DFT results

| Compound | Space group | Case | Theory | Average distance from the dopant site to its 18 nearest neighbors [Å] | ΔV/V (per-atom volumes) [%] |
|---|---|---|---|---|---|
| CaPtSiGe2 | I4mm | La substituting for Ca, 10% La | r2SCAN meta-GGA | 3.378 | 0.284 |